First-principles data

Formula; Symmetry; System; experiment; Functional; Remark; Result
Pt3Ni4Ge3Si; P3m1; antimony replacing germanium (SbGe) (next to 3 Ni and 3 Pt), 16.7% Sb doping; -; PBEsol; -; mean density of states in a window of roughly ±0.4 eV centred on E_F 0.452 states/eV per atom
alpha-Na2IrO3; -; -; ordered moment 0.22 μB (for Ir, zigzag order, neutron diffraction); rSCAN; -; "mean density of states in a window of roughly ±0.4 eV centred on E_F 0.351 states/eV per atom; degree of spin polarisation around E_F -69.29 %; maximum spin magnetic moment on a single atom 0.610 Bohr magnetons"
Sn4Bi2Se7; C2/m; antimony replacing tin (SbSn) (site 2 of 2), 25% Sb doping; -; AM05; doubtful; mean density of states in a window of roughly ±0.4 eV centred on E_F 0.250 states/eV per atom
Hf3Nb5C8; Amm2; -; -; PBEsol; doubtful; mean density of states in a window of roughly ±0.4 eV centred on E_F 0.318 states/eV per atom
Pd4GeSi; P-6; gallium replacing germanium (GaGe) (site 3 of 3), 1 out of 6; -; PBEsol; -; mean density of states in a window of roughly ±0.4 eV centred on E_F 0.260 states/eV per atom
Ti4NiAl11; P4mm; neutral aluminum vacancy (VAl) (site 7 of 7), simulation box of 32 atoms; -; r2SCAN; -; "mean density of states in a window of roughly ±0.4 eV centred on E_F 0.488 states/eV per atom; degree of spin polarisation around E_F -2.76 %; M_tot per cell 2.18 Bohr magnetons; maximum spin magnetic moment on a single atom 0.646 Bohr magnetons"
TaNb2N3; P-6m2; neutral Nb-on-Ta antisite, 24-atom cell; -; TPSS; -; mean density of states in a window of roughly ±0.4 eV centred on E_F 0.102 states/eV per atom
Sn2Cd2SSe3; Pm; -; -; SCAN; -; mean density of states in a window of roughly ±0.4 eV centred on E_F 0.103 states/eV per atom
Pt4GeSi3; Pm; -; -; rev-vdW-DF2; -; mean density of states in a window of roughly ±0.4 eV centred on E_F 0.256 states/eV per atom
HfZrN2; P4/mmm; oxygen replacing nitrogen (ON) (next to 2 Hf and 4 Zr), +1% (001) epitaxial strain, dopant fraction 1/16; -; r2SCAN; -; mean density of states in a window of roughly ±0.4 eV centred on E_F 0.299 states/eV per atom
rock-salt LaSb; -; hafnium replacing lanthanum (HfLa), 1 out of 16; -; PBE; -; mean density of states in a window of roughly ±0.4 eV centred on E_F 0.199 states/eV per atom
MoTe2; P2_1/m; -; -; rev-vdW-DF2; -; mean density of states in a window of roughly ±0.4 eV centred on E_F 0.380 states/eV per atom